Calculations on GaLaTeS (Pm) with PBEsol yield a transverse sound velocity vt of the polycrystalline aggregate of 2.275 km s⁻¹ and a θD from elastic constants of 257.4 K.
With PBEsol, we obtain for Al4RhCoIr (Amm2) a K0 of 176 GPa.
Calculations on Nb3Zr2Hf2N7 (C2/m) with optB88-vdW yield an electronic density of states near the Fermi level (within about 0.4 eV) of 0.364 states/eV per atom.
Calculations on a (010)-oriented surface of RbH2OF (Pnma) (4.1 Å thick) with PBEsol (remark: doubtful: the cells may differ in a second way, such as a distortion that only some of them made, so their differences needn't come from the stated change) yield a vertical distance between the film's topmost and bottommost nuclei of 5.614 Å and a smallest interatomic separation of 0.968 Å.
With PBEsol, we obtain for a (0001)-oriented surface of Ta3C2 (R-3c) (9.9 Å thick) a computed band gap of 0.00 eV.
Calculations on a (001)-oriented surface of SnScY (P4/nmm) (8.1 Å thick) with BEEF-vdW yield a WF of 3.23 eV.
Calculations on a (11-20)-oriented surface of Cu2NiLa (R3m) (4.1 Å thick) with vdW-DF3-opt1 yield a WF of 3.71 eV.
Calculations on substitutional Ga on the Au site (Ga_Au) (site 3 of 3) in AgAu5 (P-6m2) (20% Ga substitution) with HSE06 yield an electronic density of states near the Fermi level (within about 0.4 eV) of 0.231 states/eV per atom.
With r2SCAN, we obtain for Al4Ag3 (R3m) (remark: doubtful) an electronic density of states near the Fermi level (within about 0.4 eV) of 0.266 states/eV per atom.
With Tersoff (force field), we obtain for a (001)-oriented surface of Si3C (Cmcm) (6.6 Å thick) a surface energy of 1.35 J/m2.
Calculations on a (110)-oriented surface of Rh2HfLa (P4/mmm) (4.6 Å thick) with TM yield a WF of 3.31 eV.
Calculations on a neutral S vacancy (V_S) (site 4 of 8) in Sn3HfS8 (Pm) (24-atom host supercell, chemical potentials taken from the elemental phases) with HSE06+D3(BJ) (remark: doubtful: it includes the strain energy of another functional's geometry) yield an E_f of 2.25 eV.
Calculations on a (100)-oriented surface of Ni4PdFe (C2/m) (11.3 Å thick) with HSEsol yield a WF of 4.34 eV.
With r2SCAN, we obtain for substitutional Se on the S site (Se_S) (next to 4 Bi) in Bi2CuCsS4 (P2_1/m) (sublattice concentration 1/16) (remark: doubtful: the cells may differ in a second way, such as a distortion that only some of them made, so their differences needn't come from the stated change) a substitution energy E_sub of -0.01 eV.
With MACE-MPA-0 (machine-learned potential), we obtain for neutral interstitial Li (Li_i) in In2Cd3GeO8 (Cm) (28-atom host supercell, chemical potentials taken from the elemental phases) an E_f of -1.55 eV.
Calculations on ordered HfAs0.5P0.5 (P6_3/mmc) with PET-MAD-S 1.6 (machine-learned potential) yield an E_f of -1.35 eV atom⁻¹.